DFT results

With LC-ωPBE-D3(BJ)/SMD//B3LYP-D4, we obtain for Si–H oxidation in Si(GeH3)2(OH)–H (SiGe model cluster) by HO2⁻(aq) (3 extra explicit H2O, [etchant] = 1 M, multistep oxidation pathway) (remark: this method missed its lab check) a reactant-complex free energy at 25 °C, referenced to the free reactants of -14.2 kJ mol⁻¹, an activation free energy from the separated reactants to the first transition state (Si–O bond formation) at 25 °C of 26.0 kJ mol⁻¹, a relative Gibbs energy of the intermediate adduct (25 °C, separated reactants taken as zero) of 11.1 kJ mol⁻¹, a TS2 free energy relative to the sum of the isolated reactants (H-O forms as Si-H and O-O break with H transfer, T = 25 °C) of 80.3 kJ mol⁻¹ and a ΔG(separated reactants → product complex) at 25 °C of -436.2 kJ mol⁻¹.
With LC-ωPBE-D3(BJ)/SMD//B3LYP-D4, we obtain for the aqueous cleavage of the Si-O bond of Si(OH)F2-OSi(OH)3 (a cluster model of SiO2) by HF with H3O⁺ (3 further explicit waters, etchant at 1 mol/L, its parts already together, associative path) (remark: this method missed its lab check) a reactant-complex free energy at 25 °C, referenced to the free reactants of 22.7 kJ mol⁻¹, an activation free energy from the separated reactants to the first transition state (Si–F bond formation) at 25 °C of 41.8 kJ mol⁻¹, a relative free energy ΔG of the adduct IM1 at 25 °C (separated reactants taken as zero) of 18.6 kJ mol⁻¹, a ΔG‡(TS2, H transfer) measured from the separated reactants at 25 °C of 40.1 kJ mol⁻¹, a Gibbs free energy of the second intermediate (adduct) relative to the separated reactants at 25 °C of 38.1 kJ mol⁻¹ and a Gibbs energy ΔG of the Si–O bond-breaking transition state TS3 at 25 °C referenced to infinitely separated reactants of 46.9 kJ mol⁻¹.
Calculations on the acid hydrolysis of the Si–F bond in SiH(SiH3)2–F (a cluster model of halogen-etched silicon) by H3O⁺ in aqueous solution (plus 3 explicit H2O, etchant conc. 1 M, proceeding associatively) with LC-ωPBE-D3(BJ)/SMD//B3LYP-D4 (remark: this method missed its lab check; probably too high, as the hydronium must stay beside the bond) yield a reactant-complex free energy at 25 °C, referenced to the free reactants of 34.5 kJ mol⁻¹, a relative Gibbs energy of the intermediate adduct (25 °C, separated reactants taken as zero) of 58.8 kJ mol⁻¹, a ΔG_TS2 (Si-F breaking + 2 H transfers, T = 25 °C, relative to the free reactants) of 85.9 kJ mol⁻¹ and a ΔG(separated reactants → product complex) at 25 °C of 62.0 kJ mol⁻¹.
With ωB97M-V/SMD//B3LYP-D4, we obtain for Si-C bond breaking in the Si(CH2SiH3)F2-CH2SiH3 model cluster for SiC or SiCO (etch species: HF2⁻, solvent: water) (plus 3 explicit H2O, etchant conc. 1 M, proceeding associatively) (remark: this method missed its lab check) a reactant-complex free energy at 25 °C, referenced to the free reactants of 29.4 kJ mol⁻¹, an activation free energy from the separated reactants to the first transition state (Si–F bond formation) at 25 °C of 39.7 kJ mol⁻¹, a relative Gibbs energy of the intermediate adduct (25 °C, separated reactants taken as zero) of 24.5 kJ mol⁻¹, a Gibbs free energy change ΔG on going from the separated reactants to the second TS (Si–C scission and hydrogen transfer) at 25 °C of 137.4 kJ mol⁻¹ and a ΔG(separated reactants → product complex) at 25 °C of -92.2 kJ mol⁻¹.
With r²SCAN-D4/SMD//B3LYP-D4, we obtain for the aqueous cleavage of the Si-Si bond of SiH(OH)-SiH2 in the ring SiH(OH)(SiH2)4 (a cluster model of amorphous silicon) by OH⁻ (3 more waters included explicitly, 1 mol dm⁻³ etchant, proceeds directly with no adduct) (remark: this method missed its lab check) a reactant-complex free energy at 25 °C, referenced to the free reactants of -19.6 kJ mol⁻¹, a Gibbs free energy of TS1 (Si–O formation, Si–Si cleavage and H transfer) relative to the separated reactants at 25 °C of 55.2 kJ mol⁻¹, a relative free energy of the post-cleavage intermediate carrying a new group on its center (25 °C, sum of isolated reactants set to zero) of -28.6 kJ mol⁻¹, a ΔG‡(TS2, H transfer) measured from the separated reactants at 25 °C of -28.4 kJ mol⁻¹ and a ΔG(separated reactants → product complex) at 25 °C of -106.8 kJ mol⁻¹.
With PBE0-D3(BJ)/SMD//B3LYP-D4, we obtain for Si(GeH3)2(SiH3)-H + OH⁻ (aqueous Si-H cleavage, SiGe cluster model) (plus 3 explicit H2O, etchant conc. 1 M, proceeding associatively) (remark: this method missed its lab check) a reactant-complex free energy at 25 °C, referenced to the free reactants of 33.4 kJ mol⁻¹, an activation free energy from the separated reactants to the first transition state (Si–O bond formation) at 25 °C of 56.9 kJ mol⁻¹, a relative free energy ΔG of the adduct IM1 at 25 °C (separated reactants taken as zero) of 31.8 kJ mol⁻¹, a ΔG of TS2 vs. separated reactants (Si–H cleavage, 25 °C) of 77.3 kJ mol⁻¹, a ΔG(IM2) relative to isolated reactants (bond cleaved, new group on central atom, T = 25 °C) of 56.2 kJ mol⁻¹ and a ΔG(separated reactants → product complex) at 25 °C of -47.8 kJ mol⁻¹.
With LC-ωPBE-D3(BJ)/SMD//B3LYP-D4, we obtain for hydrolytic P–O scission by H3O⁺(aq) in PO(OH)2-OSi(OH)3 (PSG cluster model) (plus 3 explicit H2O, etchant conc. 1 M, proceeding associatively) (remark: this method missed its lab check; probably too high, as the hydronium must stay beside the bond) a reactant-complex free energy at 25 °C, referenced to the free reactants of 13.8 kJ mol⁻¹, a relative Gibbs energy of the intermediate adduct (25 °C, separated reactants taken as zero) of 110.0 kJ mol⁻¹, a ΔG_TS2 (P-O breaking + 2 H transfers, T = 25 °C, relative to the free reactants) of 124.4 kJ mol⁻¹ and a ΔG(separated reactants → product complex) at 25 °C of 21.3 kJ mol⁻¹.
With ωB97M-V/C-PCM//B3LYP-D4, we obtain for the aqueous oxidation of the Si-C bond of Si(OH)3-CH2SiH3 (a cluster model of SiC or SiCO) by H2SO5 (multi-step oxidation pathway, 3 extra explicit waters, 1 mol L⁻¹ pre-associated etchant) (remark: this method missed its lab check) a reactant-complex free energy at 25 °C, referenced to the free reactants of 9.2 kJ mol⁻¹, a free energy of TS1 with respect to the isolated reactants at 25 °C (Si–O formation with 2 H transfers) of 57.1 kJ mol⁻¹, a relative Gibbs energy of the intermediate adduct (25 °C, separated reactants taken as zero) of 59.7 kJ mol⁻¹ and a ΔG(separated reactants → product complex) at 25 °C of -312.3 kJ mol⁻¹.
Calculations on the aqueous cleavage of the Si-Ge bond of SiH(GeH3)2-GeH3 (a cluster model of SiGe) by F⁻ (3 further explicit waters, etchant at 1 mol/L, associative path) with ωB97M-V/C-PCM//B3LYP-D4 (remark: this method missed its lab check) yield a reactant-complex free energy at 25 °C, referenced to the free reactants of 47.1 kJ mol⁻¹, an activation free energy from the separated reactants to the first transition state (Si–F bond formation) at 25 °C of 60.3 kJ mol⁻¹, a relative free energy ΔG of the adduct IM1 at 25 °C (separated reactants taken as zero) of 42.9 kJ mol⁻¹, a ΔG(IM2) relative to isolated reactants (bond cleaved, new group on central atom, T = 25 °C) of 73.3 kJ mol⁻¹, a TS3 free energy relative to the reactants at infinite separation (Si-O bond-forming step with H transfer, T = 25 °C) of 84.4 kJ mol⁻¹ and a ΔG(separated reactants → product complex) at 25 °C of -10.7 kJ mol⁻¹.
With LC-ωPBE-D3(BJ)/SMD//B3LYP-D4, we obtain for Ge–Si bond oxidation in Ge(SiH3)(OH)2-SiH3 (SiGe model cluster) by aqueous HO2⁻ (3 extra explicit H2O, [etchant] = 1 M, multistep oxidation pathway) (remark: this method missed its lab check) a reactant-complex free energy at 25 °C, referenced to the free reactants of 24.5 kJ mol⁻¹, a relative free energy ΔG of the adduct IM1 at 25 °C (separated reactants taken as zero) of 13.1 kJ mol⁻¹, a Gibbs energy of the second transition state relative to the separated reactants (Si-O forms and Ge-O breaks, 25 °C) of 27.6 kJ/mol, a Gibbs energy of the second intermediate relative to the separated reactants (with the bond whole, 25 °C) of 13.5 kJ/mol, a Gibbs energy ΔG of the Ge–Si bond-breaking transition state TS3 at 25 °C referenced to infinitely separated reactants of 41.5 kJ mol⁻¹ and a Gibbs energy of the third intermediate relative to the separated reactants (with the bond broken and nothing in its place, 25 °C) of 17.9 kJ/mol.
With ωB97M-V/SMD//B3LYP-D4, we obtain for the aqueous cleavage of the Ga-O bond of Ga(OH)2(H2O)-OZn(OH)(H2O)2 (a cluster model of an oxide of In, Ga, Zn or Sn, such as IGZO or ITO) by OH⁻ (with 3 extra water molecules treated explicitly, 1 mol L⁻¹ etchant, via hydrolysis) (remark: this method missed its lab check; includes the metal's uptake of water; the metal may hold too few waters; forms with a further bridge, which can be much lower, were left out) a reactant-complex free energy at 25 °C, referenced to the free reactants of -30.5 kJ mol⁻¹, a ΔG‡ (Ga–O cleavage, 25 °C, vs. separated reactants) of 6.7 kJ mol⁻¹ and a ΔG(separated reactants → product complex) at 25 °C of -20.6 kJ mol⁻¹.
With ωB97M-V/C-PCM//B3LYP-D4, we obtain for Si-Si bond cleavage in SiH2(OH)-SiH2SiH3 (a cluster model of silicon) by F⁻ in aqueous solution (plus 3 explicit H2O, etchant conc. 1 M, proceeding associatively) (remark: this method missed its lab check) a reactant-complex free energy at 25 °C, referenced to the free reactants of 20.2 kJ mol⁻¹, an activation free energy from the separated reactants to the first transition state (Si–F bond formation) at 25 °C of 41.3 kJ mol⁻¹, a relative free energy ΔG of the adduct IM1 at 25 °C (separated reactants taken as zero) of 24.3 kJ mol⁻¹, a G_rel of the second TS (Si–Si bond rupture, 25 °C, zero at the isolated reactants) of 34.8 kJ mol⁻¹, a ΔG(IM2) relative to isolated reactants (bond cleaved, new group on central atom, T = 25 °C) of 21.3 kJ mol⁻¹ and a Gibbs energy ΔG of transition state 3 (hydrogen transfer step) with respect to infinitely separated reactants at 25 °C of 25.3 kJ mol⁻¹.